Computed values

SrThP2S8 (space group P42/mbc) by r²SCAN+rVV10 => per-axis rms displacement of Sr atoms from equilibrium at 0 K 0.048 angstrom, per-axis rms displacement of Th atoms from equilibrium at 0 K 0.033 angstrom, per-axis rms displacement of P atoms from equilibrium at 0 K 0.048 angstrom, per-axis rms displacement of S atoms from equilibrium at 0 K 0.057 angstrom
Gd₂O₉W₂ (space group No. 2) by r2SCAN => per-axis rms displacement of Gd atoms from equilibrium at 0 K 0.032 angstrom, per-axis rms displacement of W atoms from equilibrium at 0 K 0.027 angstrom, per-axis rms displacement of O atoms from equilibrium at 0 K 0.057 angstrom
FeHfRuSn (space group No. 216) by r2SCAN => per-axis rms displacement of Hf atoms from equilibrium at 0 K 0.028 angstrom, per-axis rms displacement of Fe atoms from equilibrium at 0 K 0.039 angstrom, per-axis rms displacement of Ru atoms from equilibrium at 0 K 0.031 angstrom, per-axis rms displacement of Sn atoms from equilibrium at 0 K 0.031 angstrom
InN₇P₄ (space group No. 31) by r2SCAN => per-axis rms displacement of In atoms from equilibrium at 0 K 0.048 angstrom, per-axis rms displacement of P atoms from equilibrium at 0 K 0.037 angstrom, per-axis rms displacement of N atoms from equilibrium at 0 K 0.052 angstrom